DFT results

r2SCAN shifted to the HSE06 gap gives Li2MgSi (P-43m) a long-wavelength refractive index of 3.84, an ε∞ of 14.7, a refractive index n (λ = 589 nm) of 5.02, a photon energy at which the direct absorption coefficient reaches 1 μm⁻¹ of 0.67 eV, a calculated blueshift of the absorption onset from the bandgap of 0.18 eV and a photon energy at which the direct absorption coefficient reaches 10 μm⁻¹ of 2.52 eV.

r2SCAN predicts that Mn3Nb2Ti3 (Immm) has a magnetic moment per atom of 0.00 μB per atom.

r2SCAN gives AuCoLa2N (P4/mmm) an electronic DOS at the Fermi energy of 0.54 per eV per atom.

HSE06 predicts that Tl2HfSe3 (P21/m) has a calculated band gap Eg of 1.03 eV.

r2SCAN+rVV10 predicts that Br7Cs2Cu (I4/mmm) has a closest Cu–Br contact distance of 2.34 Å, a shortest Br–Br distance of 2.54 Å and a closest Cs–Br contact distance of 3.92 Å.

r2SCAN+rVV10 gives Cu2CrSe4 (P-42m) a pressure coefficient of the band gap dE_g/dP of 12.0 meV/GPa, a calculated slope of Eg versus the natural logarithm of volume of -0.31 eV, a calculated volume deformation potential of the minimum direct band gap of 0.22 eV and a bulk modulus B of 26.1 GPa.

r2SCAN predicts that Bi3Cl2KO4 (Amm2) has an E_above_hull of 9 meV atom⁻¹, an E_coh of 3.70 eV/atom, a crystal density of 6.76 g/cm3 and a ΔEf with SOC of -1.403 eV/atom.

r2SCAN gives ZnSeO4·H2O (C2/c) a bulk modulus B of 54 GPa.

r2SCAN gives BaIn2MgRu (P4/mmm) a plasma frequency of 2.99 eV, a √⟨v_F²⟩ of 4.81 ×10⁵ m/s and a bulk resistivity × electron mean free path of 29.9 ×10⁻¹⁶ Ω m².

r2SCAN predicts that CuGaMg3Y3Zn (P-6) has a magnitude of CQ(Zn) of 3.80 MHz, a highest zero-field quadrupole resonance frequency of the Zn nuclei of 1.14 MHz, an EFG Vzz (Ga) of -7.36 ×10²¹ V/m², an asymmetry parameter η of the Ga EFG tensor of 0.00, a magnitude of CQ(Ga) of 30.4 MHz and a highest zero-field quadrupole resonance frequency of the Ga nuclei of 15.2 MHz.

r2SCAN gives AuCu2Mg8 (C2/m) a Bader partial charge averaged over Mg sites of 1.40 e, a Bader partial charge averaged over Cu sites of -3.71 e and a Bader partial charge averaged over Au sites of -3.78 e.

r2SCAN+rVV10 gives Ba3SnP4 (Pnma) an atomic volume of 29.4 Å^3/atom.

r2SCAN+rVV10 gives C14H22Cl4N2NiO10 (P-1) a me* (DOS) of 9.4 mₑ, an effective density of states in the conduction band at 300 K of 7.2e+20 cm^-3, a separation between the lowest conduction band and the next one of the same spin of 0.21 eV, an energy of the opposite-spin conduction band minimum above the CBM of 0.29 eV, a hole DOS effective mass of 11 mₑ and a valence band effective density of states Nv at 300 K of 9.5e+20 cm^-3.

r2SCAN gives CuIn4Ir (I4/mcm) a Bader partial charge averaged over Ir sites of -1.31 e, a Bader partial charge averaged over Cu sites of -0.06 e and a Bader partial charge averaged over In sites of 0.34 e.

r2SCAN+rVV10 predicts that C7H4FeN2O6 (Pna2_1) has a critical temperature for antiferromagnetic order of 8.7 K, a molecular-field ordering temperature of 52 K, a paramagnetic Curie temperature θp of -52 K, a bandwidth of the spin-wave dispersion of 6.8 meV, a highest magnon speed of 4.5 km/s and a minimum spin-wave velocity of 0.29 km/s.

r2SCAN predicts that PbRu(PO4)2 (C2/m) has an average electron effective mass of 6.20 mₑ.

r2SCAN shifted to the HSE06 gap predicts that AmO8P2Rb3 (P-3m1) has a long-wavelength refractive index of 1.60, an ε∞ of 2.57, a refractive index n (λ = 589 nm) of 1.62, an optical birefringence (λ → ∞) of 0.006, an optical birefringence at 589 nm of 0.007 and a V-number of 67.

r2SCAN predicts that CrFe3Ta4 (P4/mmm) has a size of the spin moment per chromium atom with spin-orbit interaction included of 0.75 μB and a total spin magnetic moment with spin-orbit coupling of 2.22 μB per formula unit.

r2SCAN predicts that AuCa5Pb4 (P4/mmm) has a calculated Eg^SOC of 0.00 eV.

r2SCAN predicts that Ga2Rh5Y3 (P4/mbm) has an electronic DOS at the Fermi energy of 0.46 per eV per atom.

r2SCAN predicts that Cr2GaKO8 (P-3) has a closest Cr–O contact distance of 1.60 Å, a closest Ga–O contact distance of 1.95 Å and a closest K–O contact distance of 2.98 Å.

r2SCAN gives KO6PuSr2 (P2_1/c) a saturation magnetisation μ_0M_s of 0.071 T.

r2SCAN gives Fe3Co3Ge2 (Pmmm) a spectral width of the hyperbolic regime of 0.00 eV and an average interband contribution to Im(ε) in the 800–2500 nm range of 36.

r2SCAN gives GaMg3Pt2 (Ibam) a closest Pt–Ga contact distance of 2.53 Å and a closest Mg–Pt contact distance of 2.68 Å.